Simulation summary

α-cristobalite SiO2(101) surface with 4.9 single silanol groups/nm², reaction O-SiH(NMe2)2* + H2O → O-Si(NMe2)2(OH)* + H2 (co-reactant's ligand exchange; following O-H* + SiH(NMe2)3 → O-SiH(NMe2)2* + HNMe2; the grafted Si is bonded to one O of the surface), slab area 1.63 nm² per cell; transition-state theory on RPBE//r²SCAN+rVV10 (remark: r2SCAN+rVV10 missed its lab check on barriers; a higher saddle may lie on the way); log10 of the barrier-crossing rate in s⁻¹ per vacant site from the gas phase at 100 °C and 1 Torr -17.8; log10 of the barrier-crossing rate in s⁻¹ per vacant site from the gas phase at 200 °C and 1 Torr -13.8; log10 of the barrier-crossing rate in s⁻¹ per vacant site from the gas phase at 300 °C and 1 Torr -11.2; log10 of the barrier-crossing rate in s⁻¹ per vacant site from the gas phase at 400 °C and 1 Torr -9.3; log10(k/s⁻¹) from the adsorbed state at 100 °C -11.2; log10(k/s⁻¹) from the adsorbed state at 200 °C -6.3
an O vacancy with added S near the interface of amorphous HfO2 on amorphous In2O3, 5.4 Å into the amorphous HfO2 from interface 1; DFT (r2SCAN) (remark: one site in one model; a nearby site is lower; a lower state of another sort isn't counted; a lower structure may be missing; the defect moves or rebonds away from this site; includes a wider rearrangement of the stack; an unsure charge correction; its depth differs with its charge; not checked against measurements); E_b(S) at E_F = E_V of a-In2O3 (vs. free S atom, E_b > 0 means bound) 8.34 eV; energy gain on capture of a free S atom (positive if bound), Fermi level at the centre of the a-In2O3 gap 6.09 eV; dissociation energy for release of a free S atom, E_F = E_CBM of a-In2O3 3.84 eV
gas-phase dissociative electron attachment e⁻ + Te(NH2)(NEt2) → Te(NH2)⁻ + NEt2; PBE0-D3(BJ)//ωB97X-D3(BJ) (remark: not checked against measurements); thermochemical threshold E_th(0 K) 0.22 eV
zircon-type ZrSiO4, Ni_Si center, using elemental reference phases for the atomic chemical potentials; hybrid DFT (HSE06) (remark: a hybrid suits this metal reservoir poorly; not checked against measurements); formation energy with the Fermi level at midgap 6.74 eV; favored charge state for the Fermi level at the gap center -1 e; E_form at the VBM (q = +1) 8.32 eV; E_form at the VBM (q = 0) 8.81 eV; E_form at the VBM (q = -1) 9.97 eV; E_form at the VBM (q = -2) 13.29 eV
α-alumina (R-3c), vanadium-on-Al substitution, global-minimum configuration found for each charge state; DFT (r2SCAN) (remark: the supercell may bias an open shell's anisotropy; not checked against measurements); strain derivative of the defect formation energy, dE_f/dε, for biaxial tension in the (001) plane, q = -1, E_F at the VBM -274 meV/%; dE_f/dε (uniaxial stress ∥ [100], tensile ε > 0, q = -1, E_F = E_VBM) -97 meV/%
HF2⁻-induced splitting of Sc(OH)F(H2O)-OSc(OH)2(H2O) (Sc2O3 model cluster) at its Sc–O bond under aqueous conditions, 3 additional explicit waters, etchant concentration 1 mol/L, via initial coordination of the entering group to the metal; ωB97M-V/SMD//B3LYP-D4 (remark: this method missed its lab check; includes the metal's uptake of water; the metal may hold too few waters; forms with a further bridge, which can be much lower, were left out); ΔG(separated reactants → reactant complex) at 25 °C -79.7 kJ/mol; relative Gibbs energy of TS1 (Sc-F formation, 25 °C, separated reactants taken as zero) -67.3 kJ/mol; Gibbs free energy at 25 °C of the 3rd intermediate (bond uncleaved, newly coordinated non-aqua ligand on the metal) minus that of the isolated reactants -109.9 kJ/mol
beta-silicon nitride, Se_N center, charge -2, spin 1/2, on the N site with 3 Si at a mean 1.74 Å, about C1 symmetry, nucleus: Si with 4 N at 1.70 to 1.75 Å, 5.51 Å from the atom with the most spin; hybrid DFT (HSE06) (remark: this charge is never the stable one); net unpaired spin inside the atomic Voronoi polyhedron 0.004 electrons; s-projected spin magnetization within the atom's PAW sphere 0.002 electrons; net p-electron spin within the atom's projector augmented-wave sphere 0.002 electrons
chlorine-doped c-ZnS (F-43m) (Cl on 6.25% of S sites, 1.6×10²¹ Cl atoms per cm³), periodically doped with neutral impurities, r2SCAN cell parameters from before doping, excluding SOC; TASK on r²SCAN geometries (remark: the same calculation in HSE06 missed its lab check; the sampled k-points may miss some valleys); optical bandgap increase of the undoped host with as many excess electrons in a homogeneous neutralizing background 1.027 eV; Drude effective mass of the pure host with as many conduction electrons on a homogeneous positive background 0.485 m0; intraband plasma frequency of the pure host at equal electron doping with a homogeneous neutralizing background 2.13 eV
monoclinic hafnium oxide (P21/c), Ba_Hf-S_O pair, charge state +2, 3-fold coordinated O site, C1 symmetry; RPBE at r²SCAN's lattice; average distance between the defect S atom and 2 neighboring O atoms 1.670 Å
a-In–Ga–Zn–O with cation ratio In:Ga:Zn = 3:1:1, Ga atom (bonded to 5 O; 3.81 Å from the defect) at an O vacancy with one H 2.2 Å away (charge -1; as H on metal; the missing O was bonded to 4 In; the metals nearest to the vacant site are In at 1.8 Å, In at 2.0 Å, In at 2.4 Å, In at 2.6 Å and In at 3.7 Å); DFT (r2SCAN) (remark: not checked against measurements; a learned potential made the glass; it may ionize in a larger cell; metals trap two of the electrons, and in HSE06 such forms are almost never as stable as charge +1; without the cell's charged background, about 0.2 eV higher per unit of positive charge; with the core hole its sign may differ); initial-state Ga 1s binding energy relative to the average for gallium in the defect-free film -0.07 eV; initial-state chemical shift of the Ga 1s XPS binding energy from the same atom's defect-free value -0.10 eV
transfer of C2H5 from Al(C2H5)2(Cp)* to the surface, leaving Al(C2H5)(Cp)* and C2H5*, on Al/Co-terminated CoAl(110); harmonic transition-state theory on optB88-vdW//rev-vdW-DF2 (remark: the same calculation in rev-vdW-DF2 missed its lab check on barriers; an adsorbate's ring lies on the surface, and has nearly left its metal; the program warned about an electronic state); log₁₀ of the forward rate constant k_f (s⁻¹) at 200 °C 12.9; log₁₀ of the forward rate constant k_f (s⁻¹) at 300 °C 12.9; log₁₀ of the forward rate constant k_f (s⁻¹) at 400 °C 12.8; log10 k_b (s⁻¹ per site, unit coverages) at 300 °C 9.6
4H-silicon carbide (P63mc), Cl_C-P_Si pair, 4H polytype, charge +2, Cs symmetry, local vibrational mode: the 2nd highest of 3, mostly of atoms other than the defect's P, in a phonon gap; RPBE at r²SCAN's lattice (remark: its lab check passed, but had no case like this); mode frequency (harmonic) 669 1/cm
Zr-O bond breaking by F⁻(aq) in ZrO2 modeled as a Zr(OH)3-OZr(OH)3 cluster, no further explicit waters, etchant at 1 mol/L, an alternative to the lowest path found, a path on which the metal first binds the new group; PBE0-D3(BJ)/SMD//B3LYP-D4 (remark: this method missed its lab check; the metal has fewer neighbors than in many solids, so may react far more easily than its film; the metal may hold too few waters; with so few waters the barrier may be far off; ωB97M-V's barriers on metals are below measured ones; forms with a further bridge, which can be much lower, were left out); effective activation Gibbs energy at 25 °C (maximum rise above the lowest preceding minimum, reactants included) 86.9 kJ/mol
cleavage of the indium-nitrogen (In-N) bond of the InN model cluster In(OH)F(H2O)-NHIn(OH)2(H2O) by H2O2 in water, the O-O bond of H2O2 remaining whole, 3 additional explicit waters, etchant concentration 1 mol/L, via initial coordination of the entering group to the metal; ωB97M-V/C-PCM//B3LYP-D4 (remark: this method missed its lab check; includes the metal's uptake of water; the metal may hold too few waters; forms with a further bridge, which can be much lower, were left out); ΔG(separated reactants → reactant complex) at 25 °C -58.2 kJ/mol; relative Gibbs energy of TS1 (In-O formation, 25 °C, separated reactants taken as zero) -45.1 kJ/mol; ΔG of the intermediate vs. separated reactants (bond intact, new ligand other than H2O on the metal, 25 °C) -67.6 kJ/mol; Gibbs free energy ΔG at 25 °C of the second transition state, in which the In–N bond breaks and H is transferred, referenced to infinitely separated reactants 4.3 kJ/mol; ΔG(separated reactants → product complex) at 25 °C -37.3 kJ/mol
zinc-blende gallium antimonide (F-43m), H_Sb center, zero net charge, vacancy-interstitial-type complex with hydrogen off-center, concentration 1x10^20 cm^-3; r²SCAN + T-matrix and Boltzmann transport (remark: this method missed its lab check; rough, as an atom is too loosely held to be harmonic); lattice thermal conductivity reduction at room temperature 76 %; defect contribution to the thermal resistivity at room temperature 87 m K/kW
the gas-phase ligand exchange Cu(acac)2 + BCl3 → Cu(acac)Cl + BCl2OC(CH3)(CHC(CH3)(O)), acac: acetylacetonate; PBE0-D3(BJ)//ωB97X-D3(BJ) (remark: not checked against measurements); Δ_rH(298 K) -80.3 kJ/mol
a-InGaO (In:Ga = 1:1), O atom (bonded to 3 Ga; 2.38 Å from the defect) at an O vacancy with one H 3.2 Å away (charge -1; as H on metal; the missing O was bonded to 1 In and 2 Ga; the metals nearest to the vacant site are In at 1.7 Å, Ga at 1.7 Å, Ga at 2.2 Å, Ga at 2.6 Å and Ga at 3.5 Å); DFT (r2SCAN) (remark: such values missed their lab check; a learned potential made the glass; metals trap two of the electrons, and in HSE06 such forms are almost never as stable as charge +1; includes a lasting rearrangement of the glass); ¹⁷O C_Q 5.68 MHz; electric-field-gradient (EFG) asymmetry η 0.40
gaseous Si(GeH3)(NMe2)3, name: tris(dimethylamino)(germyl)silane; ωB97M-V without VV10//ωB97X-D3(BJ); dipole moment 2.08 D
gaseous SiCl2(NMe3), name: dichloro(trimethylamine)silicon; binary-encounter-Bethe (BEB) theory on Hartree-Fock orbitals with an ωB97M-V threshold (remark: this method missed its lab check); peak electron-impact TICS 19.6 Å²
(110) ZnF2 surface, ligand transfer F* + NbCl5 → Cl* + NbFCl4, which hands Cl to a top Zn atom (originally bonded to 5 F), 1.65 nm^2 surface supercell; r²SCAN+rVV10 (remark: not checked against measurements); ΔE of the deepest bound state found vs. the separated reactants -2.00 eV
amorphous In-Ga-Zn oxide (In:Ga:Zn = 10:1:1), In atom (bonded to 5 O at 2.03 to 2.32 Å), defect-free, quenched sample 5; LAK on r²SCAN geometries (remark: such values missed their lab check, which had only other elements; a learned potential made the glass); ¹¹⁵In quadrupolar coupling constant C_Q 314 MHz
Al2O3/4H-SiC(0001), O atom (bonded to 3 Al at 1.76 to 1.89 Å; 3.9 Å from the defect's centre; 4.3 Å into the amorphous Al2O3 from the interface at the C face (000-1) of 4H-SiC) at an O vacancy (charge 0; 2.1 Å into the amorphous Al2O3 from the interface at the C face (000-1) of 4H-SiC) in a stack; PBEsol ΔSCF on HSE06 geometries (remark: atoms' shifts narrowly missed their lab check; one small model of the interface); O 1s CLS vs. mean BE inside defect-free a-Al2O3 -0.68 eV; O 1s core-level shift in the initial-state approximation, relative to the average for atoms inside the amorphous Al2O3 in the absence of the defect -0.60 eV; O 1s binding energy shift arising from final-state effects, relative to the average line inside the amorphous Al2O3 in the absence of the defect -0.08 eV
diffusion of the Ti vacancy along the Σ11 (113)[1-10] symmetric tilt grain boundary in rock-salt TiN; DFT (r2SCAN) (remark: not checked against measurements; not relaxed in its magnetic state); defect formation energy at the boundary minus that of the same defect in bulk TiN -0.40 eV
a-V3Si, melt-quench structure, FM start, frozen ions, spin-up and spin-down conductivities added; LDA + Kubo-Greenwood on PBEsol geometries (remark: the same calculation in PBEsol missed its lab check on glasses; spin mixing could raise it; a learned potential made the glass); ρ_res 152 micro-ohm cm